At the PBEsol level, Pb substituting for In (site 2 of 3) in In3Ga4AlN8 (R3m) (1 in 9) (remark: doubtful) shows a total spin magnetic moment of the cell of 0.118 μB and a largest local spin magnetic moment μ_spin of 0.026 μB.

At the PBEsol level, a Hf dopant on a Nb site (4-fold site) in sodium triniobate (Pmmn) (1 in every 12 substituted) shows a total spin magnetic moment of the cell of 1 μB and a largest local spin magnetic moment μ_spin of 0.248 μB.

At the TM level, a Sb dopant on a Te site (site 7 of 8) in Hg10SSeTe8 (P1) (1 in every 16 substituted) (remark: doubtful: the moment doesn't fit the electron count, so bands are partly filled on this k-mesh) shows a total spin magnetic moment of the cell of 0.574 μB and a largest local spin magnetic moment μ_spin of 0.070 μB.

According to AM05, a neutral In vacancy (site 1 of 3) in In3GaS4 (Pm) (32-atom cell) has a total spin magnetic moment of the cell of 0.998 μB and a largest local spin magnetic moment μ_spin of 0.318 μB.

According to r2SCAN+D4, an Au dopant on a Mg site (site 2 of 3) in magnesium mercury zinc sulfide Mg3HgZn2S6 (Cm) (1 in every 9 substituted) has a total spin magnetic moment of the cell of 1 μB and a largest local spin magnetic moment μ_spin of 0.278 μB.

At the WC level, a Bi dopant on a Ge site (4-fold site) in monoclinic CaGe2O5 (1 in every 8 substituted) (remark: doubtful: the moment doesn't fit the electron count, so bands are partly filled on this k-mesh) shows a total spin magnetic moment of the cell of 0.823 μB and a largest local spin magnetic moment μ_spin of 0.168 μB.

At the r2SCAN+rVV10 level, a Ge dopant on a P site in CaPS3 (P21/c) (1 in every 8 substituted) shows a total spin magnetic moment of the cell of 1 μB and a largest local spin magnetic moment μ_spin of 0.099 μB.

At the r2SCAN+rVV10 level, Ba substituting for Y in YVO3 (Pnma) (12.5% Ba) shows a total spin magnetic moment of the cell of 15 μB and a largest local spin magnetic moment μ_spin of 1.442 μB.

At the PBEsol level, a neutral Y monovacancy in lanthanum yttrium lutetium oxide La2YLu3O9 (P3m1) (supercell size: 60 atoms) shows a total spin magnetic moment of the cell of 3 μB and a largest local spin magnetic moment μ_spin of 0.326 μB.

At the r2SCAN+rVV10 level, a Li dopant on a Cd site in cadmium diphosphide (Pna21) (1 in every 8 substituted) (remark: doubtful) shows a total spin magnetic moment of the cell of 0.036 μB and a largest local spin magnetic moment μ_spin of 0.004 μB.

At the WC level, a Ga dopant on a Co site in natrochalcite-type Co2H3Mo2NaO10 (1 in every 4 substituted) shows a total spin magnetic moment of the cell of 8 μB and a largest local spin magnetic moment μ_spin of 2.435 μB.

At the vdW-DF-cx level, an As dopant on an O site (next to 1 V) in cubic zirconium vanadate (Pa-3) (1 in every 28 substituted) shows a total spin magnetic moment of the cell of 1 μB and a largest local spin magnetic moment μ_spin of 0.718 μB.

At the PBEsol level, a Pb dopant on an In site (site 1 of 2) in Ag2In2Se6Si (Cc) (1 in every 8 substituted) (remark: doubtful: the moment doesn't fit the electron count, so bands are partly filled on this k-mesh) shows a total spin magnetic moment of the cell of 0.875 μB and a largest local spin magnetic moment μ_spin of 0.127 μB.

At the mBEEF level, a Sn dopant on an Al site in beryllium lanthanum aluminum sulfide BeLa3AlS7 (P63) (1 in every 4 substituted) shows a total spin magnetic moment of the cell of 1 μB and a largest local spin magnetic moment μ_spin of 0.305 μB.

According to PBEsol, an In dopant on a Zn site in rubidium calcium zinc sulfide Rb2CaZn2S4 (C2/m) (1 in every 8 substituted) (remark: doubtful: it relaxed to a cell whose proportions differ from the given one's by over 8%) has a total spin magnetic moment of the cell of 0.750 μB and a largest local spin magnetic moment μ_spin of 0.147 μB.

At the HSE03 level, a neutral Co vacancy (site 2 of 5) in FeCo14Ge (P4/mmm) (32-atom cell) shows a total spin magnetic moment of the cell of 56.62 μB and a largest local spin magnetic moment μ_spin of 3.315 μB.

According to PBEsol, Mo substituting for Cu in Cu3N (Pm-3m) (1 in 24) (remark: doubtful: the moment doesn't fit the electron count, so bands are partly filled on this k-mesh) has a total spin magnetic moment of the cell of 1.383 μB and a largest local spin magnetic moment μ_spin of 0.595 μB.

At the PBEsol level, Co substituting for Zn in chalcopyrite ZnSnP2 (I-42d) (12.5% Co) (remark: doubtful: the moment doesn't fit the electron count, so bands are partly filled on this k-mesh) shows a total spin magnetic moment of the cell of 0.736 μB and a largest local spin magnetic moment μ_spin of 0.428 μB.

At the PBEsol level, a neutral P monovacancy (site 5 of 6) in indium gallium aluminum phosphide In3GaAl2P6 (Pm) (supercell size: 24 atoms) (remark: doubtful: the moment doesn't fit the electron count, so bands are partly filled on this k-mesh) shows a total spin magnetic moment of the cell of 0.778 μB and a largest local spin magnetic moment μ_spin of 0.088 μB.

According to PBEsol, a neutral Ag vacancy in AgMnInTe3 (P1) (36-atom cell) (remark: doubtful) has a total spin magnetic moment of the cell of 0.158 μB and a largest local spin magnetic moment μ_spin of 4.154 μB.

According to r²SCAN, a Na dopant on a Bi site in strontium bismuth oxide SrBi2O6 (P-31m) (1 in every 6 substituted) has a total spin magnetic moment of the cell of 4 μB and a largest local spin magnetic moment μ_spin of 0.515 μB.

According to B3LYP, a Sb dopant on a Te site (next to 3 Cd and 1 Mg) in Cd3Mg3S4Te2 (P3m1) (1 in every 8 substituted) (remark: doubtful) has a total spin magnetic moment of the cell of 0.000 μB and a largest local spin magnetic moment μ_spin of 0.000 μB.

At the LDA level, a neutral Te antisite on the Hg site in ordered HgS0.5Te0.5 (I-42d) (supercell size: 32 atoms) (remark: doubtful: the moment doesn't fit the electron count, so bands are partly filled on this k-mesh) shows a total spin magnetic moment of the cell of 0.662 μB and a largest local spin magnetic moment μ_spin of 0.312 μB.

According to r²SCAN, a Ti dopant on a P site in O8P2SnSr (C2/m) (1 in every 6 substituted) has a total spin magnetic moment of the cell of 1 μB and a largest local spin magnetic moment μ_spin of 0.771 μB.